Calculated properties

gaseous BF2I, name: difluoroiodoborane
functional: G0W0@ωB97X-D3(BJ)//ωB97X-D3(BJ)
binding energy of occupied level 1 (counted from the highest, with levels of like energy grouped): 10.6 eV
binding energy of occupied level 2 (counted from the highest, with levels of like energy grouped): 10.8 eV
binding energy of occupied level 3 (counted from the highest, with levels of like energy grouped): 13.1 eV
binding energy of occupied level 4 (counted from the highest, with levels of like energy grouped): 16.4 eV
binding energy of occupied level 5 (counted from the highest, with levels of like energy grouped): 18.0 eV
binding energy of occupied level 6 (counted from the highest, with levels of like energy grouped): 19.4 eV

gaseous B(NH2)(NHtBu)2, name: aminobis(tert-butylamino)borane
functional: G0W0@ωB97X-D3(BJ)//ωB97X-D3(BJ)
binding energy of occupied level 1 (counted from the highest, with levels of like energy grouped): 8.2 eV
binding energy of occupied level 2 (counted from the highest, with levels of like energy grouped): 8.7 eV
binding energy of occupied level 3 (counted from the highest, with levels of like energy grouped): 10.8 eV
binding energy of occupied level 4 (counted from the highest, with levels of like energy grouped): 11.4 eV
binding energy of occupied level 5 (counted from the highest, with levels of like energy grouped): 12.1 eV
binding energy of occupied level 6 (counted from the highest, with levels of like energy grouped): 12.4 eV

gaseous RuH2(PF3)2, name: dihydridobis(trifluorophosphine)ruthenium
functional: G0W0@ωB97X-D3(BJ)//ωB97X-D3(BJ)
remark: not checked against measurements
binding energy of occupied level 1 (counted from the highest, with levels of like energy grouped): 9.0 eV
binding energy of occupied level 2 (counted from the highest, with levels of like energy grouped): 9.2 eV
binding energy of occupied level 3 (counted from the highest, with levels of like energy grouped): 9.7 eV
binding energy of occupied level 4 (counted from the highest, with levels of like energy grouped): 12.0 eV
binding energy of occupied level 5 (counted from the highest, with levels of like energy grouped): 12.3 eV
binding energy of occupied level 6 (counted from the highest, with levels of like energy grouped): 12.4 eV

gaseous nPr, name: propyl radical
functional: G0W0@ωB97X-D3(BJ)//ωB97X-D3(BJ)
remark: not checked against measurements
binding energy of occupied level 1 (counted from the highest, with levels of like energy grouped): 8.5 eV
binding energy of occupied level 2 (counted from the highest, with levels of like energy grouped): 12.7 eV
binding energy of occupied level 3 (counted from the highest, with levels of like energy grouped): 13.0 eV
binding energy of occupied level 4 (counted from the highest, with levels of like energy grouped): 14.5 eV
binding energy of occupied level 5 (counted from the highest, with levels of like energy grouped): 15.5 eV
binding energy of occupied level 6 (counted from the highest, with levels of like energy grouped): 15.9 eV

gaseous VCl3(NEt2), name: trichloro(diethylamido)vanadium
functional: G0W0@ωB97X-D3(BJ)//ωB97X-D3(BJ)
remark: not checked against measurements
binding energy of occupied level 1 (counted from the highest, with levels of like energy grouped): 9.1 eV
binding energy of occupied level 2 (counted from the highest, with levels of like energy grouped): 9.6 eV
binding energy of occupied level 3 (counted from the highest, with levels of like energy grouped): 9.9 eV
binding energy of occupied level 4 (counted from the highest, with levels of like energy grouped): 11.1 eV
binding energy of occupied level 5 (counted from the highest, with levels of like energy grouped): 11.5 eV
binding energy of occupied level 6 (counted from the highest, with levels of like energy grouped): 11.8 eV

gaseous RuI4, name: ruthenium tetraiodide
functional: G0W0@ωB97X-D3(BJ)//ωB97X-D3(BJ)
remark: not checked against measurements
binding energy of occupied level 1 (counted from the highest, with levels of like energy grouped): 8.5 eV
binding energy of occupied level 2 (counted from the highest, with levels of like energy grouped): 9.5 eV
binding energy of occupied level 3 (counted from the highest, with levels of like energy grouped): 10.7 eV
binding energy of occupied level 4 (counted from the highest, with levels of like energy grouped): 11.8 eV
binding energy of occupied level 5 (counted from the highest, with levels of like energy grouped): 12.0 eV
binding energy of occupied level 6 (counted from the highest, with levels of like energy grouped): 12.0 eV

gaseous ScCp2Br, name: bromobis(cyclopentadienyl)scandium
functional: G0W0@ωB97X-D3(BJ)//ωB97X-D3(BJ)
remark: not checked against measurements
binding energy of occupied level 1 (counted from the highest, with levels of like energy grouped): 8.3 eV
binding energy of occupied level 2 (counted from the highest, with levels of like energy grouped): 9.2 eV
binding energy of occupied level 3 (counted from the highest, with levels of like energy grouped): 9.4 eV
binding energy of occupied level 4 (counted from the highest, with levels of like energy grouped): 9.6 eV
binding energy of occupied level 5 (counted from the highest, with levels of like energy grouped): 9.9 eV
binding energy of occupied level 6 (counted from the highest, with levels of like energy grouped): 10.2 eV

gaseous Rh(CO)(PH3), name: carbonyl(phosphine)rhodium
functional: G0W0@ωB97X-D3(BJ)//ωB97X-D3(BJ)
remark: not checked against measurements
binding energy of occupied level 1 (counted from the highest, with levels of like energy grouped): 7.0 eV
binding energy of occupied level 2 (counted from the highest, with levels of like energy grouped): 7.6 eV
binding energy of occupied level 3 (counted from the highest, with levels of like energy grouped): 8.2 eV
binding energy of occupied level 4 (counted from the highest, with levels of like energy grouped): 8.4 eV
binding energy of occupied level 5 (counted from the highest, with levels of like energy grouped): 8.7 eV
binding energy of occupied level 6 (counted from the highest, with levels of like energy grouped): 9.0 eV